{"compound": "short-circuited Ru(0001)/Hf0.5Zr0.5O2(111)/Ru(0001) capacitor with a polar Pca2_1 film", "system": "6 cation planes thick, ordered alloy, hcp Ru strained to fit the film, abrupt single-domain model, polarization counted from cubic fluorite, with Si in place of all the outermost cations at its top interface, polarized toward the top interface", "method": "PBEsol with a finer k-mesh on r2SCAN+rVV10 geometries", "remark": "the same calculation in HSE06 missed its lab check; the film became distorted at an interface", "electron injection barrier at the electrode from which the polarization points away [eV]": 1.59, "φBn at the interface where P points from the film into the electrode [eV]": 2.00, "p-type SBH (polarization away from the interface) [eV]": 2.31, "Φp (P pointing toward the interface) [eV]": 1.91}